When CeAcPa2O8 (I-4m2) is calculated with DFT-r2SCAN, the hole effective mass in the ab plane is 13 mₑ.
When Ni2Cu3Au4 (C2/m) is calculated with DFT-r2SCAN, the Ni 3d electron count per atom (filled states) is 9.0, the occupied Ni 3d band center relative to the Fermi level is -1.02 eV, the Cu 3d electron count per atom (filled states) is 9.8, the occupied Cu 3d band center relative to the Fermi level is -2.54 eV, the Au 5d electron count per atom (filled states) is 9.7 and the occupied Au 5d band center relative to the Fermi level is -4.84 eV.
We ran DFT-r2SCAN on Y2IrAs (Amm2) and found that its average interband contribution to Im(ε) in the 800–2500 nm range is 25.
We ran r2SCAN+rVV10 on SrGaAlTe4 (P4/nbm) and found that its modulus of the gallium nuclear quadrupole coupling e²Qq/h is 2.10 MHz, its highest NQR transition frequency for Ga is 1.05 MHz, its V_zz(Al) is -0.26 ×10²¹ V/m², its asymmetry parameter η of the Al EFG tensor is 0.00, its modulus of the aluminum nuclear quadrupole coupling e²Qq/h is 0.935 MHz and its highest NQR transition frequency for Al is 0.281 MHz.
When In3TeSe3 (R-3) is calculated with r2SCAN+rVV10, the mean atoms-in-molecules (AIM) charge on In is 0.95 e, the mean atoms-in-molecules (AIM) charge on Te is -0.64 e and the mean atoms-in-molecules (AIM) charge on Se is -0.74 e.
When CaCo2SiC (Cmcm) is calculated with DFT-r2SCAN, the mean atomic volume is 12.9 Å3/atom.
We ran DFT-r2SCAN on Nb2Cr3Si (R-3m) and found that its E_form is -0.22 eV atom⁻¹.
When CaAu8Bi3 (R3m) is calculated with DFT-r2SCAN, the width of the photon-energy range with hyperbolic dispersion is 0.00 eV and the average interband contribution to Im(ε) in the 800–2500 nm range is 44.